Computed values

Within DFT-PBE, tetragonal ordered Hf0.25Zr0.75SiS in I4mm, tetragonal is found to have a computed gap between filled and empty levels of 0.000 eV.
Se-site P (P(Se)) in trigonal ordered CdS0.75Se0.25 in P3m1, trigonal (25% P doping) was studied in DFT-HSE06, where its computed gap between filled and empty levels equals 0.000 eV.
In3AlSb4 in P3m1 was studied in PBE+D3(BJ), where its computed gap between filled and empty levels equals 0.124 eV.
Within WC, F-site O (O(F)) in monoclinic chromium(II) fluoride in P2_1/c, monoclinic (biaxial ε_∥ = -1.2% on (100), 12.5% O) is found to have a computed gap between filled and empty levels of 0.125 eV.
N-site C (C(N)) (next to 3 Si) in hexagonal ordered Ge1.5Si1.5N4 in P-6, hexagonal (1/16 substitution) was studied in HSE06@PBE, where its computed gap between filled and empty levels equals 1.861 eV, its net spin moment of the cell equals 1 μB and its largest spin moment on one atom equals 0.230 μB.
Within DFT-PBEsol, Ag-site Hg (Hg(Ag)) in rock salt silver bromide in Fm-3m, cubic (1/16 substitution) is found to have a computed gap between filled and empty levels of 0.000 eV.
Within DFT-PBEsol, monoclinic PtPdSe4 in P2_1/c, monoclinic is found to have a computed gap between filled and empty levels of 0.118 eV.
Ti substituting for Ga (next to 4 P) in In4Ga2P3Sb3 in P3m1 (25% Ti) was studied in DFT-PBEsol, where its computed gap between filled and empty levels equals 0.000 eV.
Al-site Pb (Pb(Al)) in rhombohedral scandium aluminate in R3c, rhombohedral (12.5% Pb doping) was studied in PBE0, where its computed gap between filled and empty levels equals 1.958 eV, its net spin moment of the cell equals 1 μB and its largest spin moment on one atom equals 0.152 μB.
Within DFT-PBE, Si-site P (P(Si)) in hexagonal chromium disilicide (1/18 substitution) is found to have a computed gap between filled and empty levels of 0.000 eV.
O-site N (N(O)) (site 2 of 2) in orthorhombic ordered Ge0.5Si0.5O2 in C222_1, orthorhombic (6.25% N doping) was studied in HSE06@PBE, where its computed gap between filled and empty levels equals 3.004 eV, its net spin moment of the cell equals 1 μB and its largest spin moment on one atom equals 0.295 μB.
Within DFT-PBEsol, a neutral In vacancy defect (Vac(In)) (site 1 of 3) in rhombohedral In5AlN6 in R3, rhombohedral (24 atoms/cell) is found to have a computed gap between filled and empty levels of 0.024 eV.